Simulation summary

compound; case; theory; remark; C 1s binding energy (referenced to the Fermi level, calibrated to one measured line) [eV]
adsorbate-free Cu (100) facet; "C atom (in C2H6N; bonded to 3 H and N; one of 2 alike) of the adsorbed product of the step Ti(NMe2)4 → Ti(NMe2)3* + NMe2*, adsorbed at a surface density of 0.99 × 10¹⁴ per cm²"; r2SCAN ΔSCF on r2SCAN+rVV10 geometries; "its lab check passed, but had no case like this; the product may have lower forms"; 285.24